{"formula": "Sc2Pb", "sg": "P63/mmc", "case": "(10-10) surface, 13.3 Å film", "xc": "DFT (PBE)", "density of states N(E) averaged over approximately EF ± 0.2 eV [states/eV per atom]": 1.639}
{"formula": "SnGeS2", "sg": "Cm", "case": "(010) surface, 5.9 Å film", "xc": "DFT (PBEsol)", "electron affinity (EA) [eV]": 3.95}
{"formula": "NbW4", "sg": "I4/mmm", "xc": "DFT (PBEsol)", "density of states N(E) averaged over approximately EF ± 0.4 eV [states/eV per atom]": 0.412}
{"formula": "stannite Cu2HgSiTe4", "sg": "I-42m", "case": "neutral Si-on-Cu antisite, 32-atom cell, from the pure elements", "xc": "DFT (PBE)", "E_form [eV]": 2.33}
{"formula": "Fe3CoPtNi", "sg": "Amm2", "case": "(010) surface, 3.7 Å film", "xc": "DFT (r2SCAN)", "total magnetic moment per atom [Bohr magnetons per atom]": 2.07}
{"formula": "Fe3InC", "sg": "Pm-3m", "xc": "DFT (PBE)", "density of states N(E) averaged over approximately EF ± 0.4 eV [states/eV per atom]": 0.943, "electron spin polarization in an energy window around EF [%]": -27.98, "maximum atom-resolved spin moment [μ_B]": 1.323}
{"formula": "InGa7Se5S3", "case": "two-dimensional structure", "xc": "DFT (PBE)", "harmonic mean of the directional hole effective masses [mₑ]": 2.872, "E_mix (reference: In8Se5S3 and Ga8Se5S3 sheets of the same type) [meV per atom]": 8.692}
{"formula": "Rb4CaCd3Cl12", "sg": "Im-3m", "xc": "RPBE", "harmonic mean of the directional hole effective masses [mₑ]": 0.794}
{"formula": "AgCuIn4", "sg": "I422", "case": "substitutional Mg on the Ag site (MgAg), 1 in every 4 substituted", "xc": "DFT (PBE)", "density of states N(E) averaged over approximately EF ± 0.4 eV [states/eV per atom]": 0.403}
{"formula": "marcasite FeTe2", "case": "(001) slab, film 7.7 angstroms in thickness", "xc": "DFT (PBEsol)", "density of states N(E) averaged over approximately EF ± 0.2 eV [states/eV per atom]": 0.457, "electron spin polarization in an energy window around EF [%]": -79.76, "maximum atom-resolved spin moment [μ_B]": 1.914}
{"formula": "WVS3Se", "sg": "P3m1", "case": "neutral S monovacancy (v_{S}) (site 3 of 3), cell size N_atoms = 24", "xc": "vdW-DF", "density of states N(E) averaged over approximately EF ± 0.4 eV [states/eV per atom]": 0.278}
{"formula": "HfZrO4", "sg": "P-421m", "case": "(001) slab, film 19.3 angstroms in thickness", "xc": "DFT (PBEsol)", "specific surface energy [J/m2]": 1.81}